DFT results

Ba3Sb2O (space group Pbam, #55); HSE06 with spin–orbit coupling; intrinsic carrier density at 600 K 2.6e+16 cm^-3; intrinsic carrier density at 900 K 9.5e+17 cm^-3
Ca3AlAs3 (space group Pnma); r2SCAN with spin–orbit coupling (remark: The undoped crystal's own electrons and holes change the coefficient by 10 μV/K or more up to 10¹⁸ per cm³ at 900 K, and the second set's often at heavier doping and lower temperature too. Those values hang on the gap, and on giving electrons and holes the same relaxation time. r2SCAN usually makes a gap too narrow. HSE06 gives these bands a gap of 1.26 eV); intrinsic carrier density at 600 K 2.1e+15 cm^-3; intrinsic carrier density at 900 K 1.2e+17 cm^-3
KPrPdO3 (space group C2/m, #12); r2SCAN with spin–orbit coupling (remark: The undoped crystal's own electrons and holes change the coefficient by 10 μV/K or more up to 10¹⁸ per cm³ at 600 K and up to 10²⁰ at 900 K, and the second set's often at heavier doping and lower temperature too. Those values, of which some even have their sign reversed, hang on the gap, and on giving electrons and holes the same relaxation time. r2SCAN usually makes a gap too narrow. In the DFT code and without spin-orbit coupling, HSE06 gives these bands a gap of 2.33 eV); intrinsic carrier density at 600 K 2.2e+17 cm^-3; intrinsic carrier density at 900 K 5e+18 cm^-3
PrZn3P3 (space group P63/mmc); hybrid DFT (HSE06); intrinsic carrier density at 300 K 3e+15 cm^-3; intrinsic carrier density at 600 K 7.6e+17 cm^-3; intrinsic carrier density at 900 K 6.5e+18 cm^-3